* HfIrSn in F-43m: r2SCAN density of states within about 0.2 eV of the Fermi level 1.210 states/eV per atom, mean Fermi velocity 2.835 10⁵ m/s
* monoclinic scandium hafnium telluride ScHfTe4 in P2/m, freestanding sheet, 1L: rVV10 density of states within about 0.2 eV of the Fermi level 0.371 states/eV per atom
* tetragonal titanium tantalum nitride Ti4TaN4 in I4/m: r²SCAN+D3(BJ)-ATM+SOC density of states within about 0.2 eV of the Fermi level 0.391 states/eV per atom
* InSnSb in R3m, (11-20) surface, 6.3 Å film: r2SCAN density of states within about 0.2 eV of the Fermi level 0.149 states/eV per atom